First-principles data

Compound  System  Theory  Result
gas-phase ligand exchange NiH(tmeda)Cl + BH3 → NiH2(tmeda) + BH2Cl  tmeda: tetramethylethylenediamine  ωB97X-D3(BJ)  bond distance d(B–H) (reactant 2, reacting bond) 1.20 Å; Mayer bond index for the B-H bond that reacts in the second reactant 0.98; q_Hirshfeld(B) in reactant 2 0.18 e
transition state for gas-phase ligand exchange between SiH2I2 and BCl3 to give SiHClI2 and BHCl2  singlet PES  ωB97X-D3(BJ)  interatomic distance R(B-H) of the incipient bond 1.31 Å; MBO of the forming B–H bond 0.47